Be2Al2Si2P5N (P1) by r2SCAN+D3(BJ) (remark: doubtful: it includes the strain energy of another functional's geometry) -> excess enthalpy over a mechanical mixture of Cc BeAlSiN3 and Cc BeAlSiP3 154.3 meV atom⁻¹